Cs$_{3}$FI$_{2}$ (P$\bar{3}$m1) by BLYP → theoretical minimum direct band gap 3.592 eV
Al$_{2}$RuTi (F$\bar{4}$3m), under 4 GPa pressure by LMBJ → theoretical minimum direct band gap 0.566 eV
MgSeTe$_{2}$Zn$_{2}$ (Imm2), sheared by +6.75% between the [100] and [010] axes by DFT-HSE06 → theoretical minimum direct band gap 2.460 eV
AlGaN$_{4}$Sc$_{2}$ (C2/m), under 4 GPa pressure by DFT-HSE06 → theoretical minimum direct band gap 2.798 eV
Au$_{4}$K$_{4}$SSe$_{2}$Te (Imm2) by DFT-HSE06 → theoretical minimum direct band gap 2.980 eV
MgIn2SeS3 (P1) by DFT-HSE06 → theoretical minimum direct band gap 2.755 eV
CsLaO$_{2}$ (P6$_{3}$/mmc) by DFT-r2SCAN → theoretical minimum direct band gap 3.414 eV
MoS$_{4}$Sn (I$\bar{4}$), fixed HfSnS$_{4}$ cell by DFT-HSE06 → theoretical minimum direct band gap 0.398 eV
CdMgSSe (Pmm2), -0.8% (010) biaxial strain by BEEF-vdW → theoretical minimum direct band gap 1.595 eV
Al$_{2}$O$_{7}$Si$_{2}$ (C2/m) by DFT-r2SCAN → theoretical minimum direct band gap 6.247 eV
HP3-S$_{2}$Si, -1.6% (001) biaxial strain by PBE0-1/3 → theoretical minimum direct band gap 5.575 eV, ΔE vs. the undeformed cell 1.134 meV/atom, mean in-plane stress σ$_{∥}$ (positive = tensile) -0.455 GPa
Cd$_{3}$Se$_{3}$TeZn (Pm), -0.8% (010) biaxial strain by DFT-HSE06 → theoretical minimum direct band gap 1.625 eV, ΔE vs. the undeformed cell 0.887 meV/atom, mean in-plane stress σ$_{∥}$ (positive = tensile) -0.611 GPa
SrMg2Sb2O8 (R-3), on the lattice of SrMg2P2O8 by AM05 → theoretical minimum direct band gap 2.486 eV
Cd$_{2}$Mg$_{3}$S$_{6}$Zn (P3m1) by optB86b-vdW → theoretical minimum direct band gap 1.685 eV
GeN (Pnnm) by DFT-r2SCAN → theoretical minimum direct band gap 1.353 eV
Mg2CdZn2Te5 (I-4m2) by AM05+U → theoretical minimum direct band gap 1.535 eV